First-principles data

amorphous InGaZnO_x (In/Ga/Zn molar ratio 2/3/1), O atom (bonded to 3 In and 1 Zn at 1.98 to 2.33 Å), quenched sample no. 8, free of defects by r²SCAN with semicore states (remark: such values missed their lab check; a learned potential made the glass) → ¹⁷O quadrupole coupling C_Q (eQV_zz/h) 3.07 MHz
amorphous In-Ga oxide (In:Ga = 2:1), Ga atom (bonded to 5 O at 1.87 to 2.10 Å), defect-free, quenched sample 4 by LAK on r²SCAN geometries (remark: such values missed their lab check; a learned potential made the glass) → ⁷¹Ga quadrupole coupling C_Q (eQV_zz/h) 11.6 MHz